Q: What does DFT-PBEsol give for AsB<sub>3</sub>O<sub>6</sub> [C2]?
A: The average volume per atom is 11 Å³ per atom.